Computed values

According to DD-PBE0 on HSE06 geometries, B on Si's site next to B on Si's site in β-Si3N4 (P63/m) (charge -1, spin 1/2, about Cs symmetry, nucleus: N with 3 Si at 1.72 to 1.73 Å, 2.83 Å from the atom with the most spin, mean of 2 alike) has an isotropic hyperfine parameter A$_{iso}$ of ¹⁴N of 3.75 MHz, a ¹⁴N anisotropic hyperfine constant b (A∥ = a + 2b) of 3.08 MHz, a ¹⁴N nuclear quadrupole coupling constant of -1.86 MHz and a site spin magnetisation (Voronoi-cell integration) of 0.051 electrons.

According to r2SCAN on HSE06 geometries, a vacancy of O next to a vacancy of Si in Si2N2O (Cmc21) (charge -3, spin 1/2, about C1 symmetry, nucleus: N with 3 Si at 1.72 to 1.74 Å, 1.74 Å from the atom with the most spin) (remark: in a test radical the isotropic part was over 25% off the all-electron value) has an isotropic hyperfine parameter A$_{iso}$ of ¹⁴N of 25.0 MHz and a ¹⁴N anisotropic hyperfine constant b (A∥ = a + 2b) of 3.27 MHz.

At the r2SCAN on HSE06 geometries level, the $\mathrm{F_{N}}$ defect in GaN (charge +1, spin 1/2, about Cs symmetry, nucleus: N with 4 Ga at 1.91 to 1.97 Å, 3.77 Å from the atom with the most spin, mean of 2 alike) (remark: this charge is never the stable one; in a test radical the isotropic part was over 25% off the all-electron value) shows an isotropic hyperfine parameter A$_{iso}$ of ¹⁴N of 7.03 MHz and a ¹⁴N anisotropic hyperfine constant b (A∥ = a + 2b) of 0.76 MHz.

At the PBEsol on HSE06 geometries level, the $\mathrm{Ge_{N}}$ defect in AlN (charge 0, spin 1/2, about C1 symmetry, nucleus: N with 4 Al at 1.88 to 1.91 Å, 3.14 Å from the atom with the most spin, mean of 2 alike) shows an isotropic hyperfine parameter A$_{iso}$ of ¹⁴N of 10.7 MHz, a ¹⁴N anisotropic hyperfine constant b (A∥ = a + 2b) of 3.78 MHz, a ¹⁴N nuclear quadrupole coupling constant of 0.28 MHz and a site spin magnetisation (Voronoi-cell integration) of 0.075 electrons.